| Compound | Space group | System | Theory | Remark | ΔE_sub [eV] |
|---|---|---|---|---|---|
| ordered Ge0.7Si0.3 | Cm | point defect Ga_Si (site 2 of 3), site fraction 1/9 | LDA | doubtful: it includes the strain energy of another functional's geometry | 0.19 |
| NiTi2 | Fm-3m | point defect Ag_Ni, site fraction 1/8 | PET-OMat-S (machine-learned potential) | - | 1.68 |
| In2Ga3AlAs6 | P3m1 | point defect Mg_Al, site fraction 1/4 | MACE-MPA-0 (machine-learned potential) | - | 0.16 |
| In2Ga2P3As | R3m | point defect Si_P (next to 3 Ga and 1 In), site fraction 1/12 | LDA | doubtful: it includes the strain energy of another functional's geometry | 1.37 |
| SnSi5 | I-4m2 | point defect Sb_Sn, site fraction 1/5 | AM05 | doubtful: it includes the strain energy of another functional's geometry | 0.45 |
| AgCu3O2 | R-3m | point defect Hg_Ag, site fraction 1/4 | PBE | - | 0.14 |
| Cd8Zn3HgS2Se10 | P1 | As substituting for Se (site 4 of 10), 1 in 10 | r²SCAN | doubtful: it includes the strain energy of another functional's geometry | 1.93 |
| cubic trivanadium silicide | - | point defect Nb_V, site fraction 1/24 | r²SCAN+rVV10 | doubtful: it includes the strain energy of another functional's geometry | 0.39 |
| ScTaN2 | P63/mmc | point defect C_N, site fraction 1/16 | PBEsol | - | 2.29 |
| GeSi6 | Cm | point defect Sb_Ge (site 2 of 2), site fraction 1/6 | PBEsol | doubtful: it relaxed to a cell whose proportions differ from the given one's by over 8% | 1.06 |
| LaAgAl3 | I4mm | point defect Sn_Al (5-fold site), site fraction 1/27 | PBE | doubtful | 0.14 |
| HfTa2C3 | Immm | point defect Si_C (site 1 of 2), biaxially strained by -1.5% in the (001) plane ({110} in cubic notation), substituted fraction 1/15 | PBE | doubtful: it includes the strain energy of another functional's geometry | 4.68 |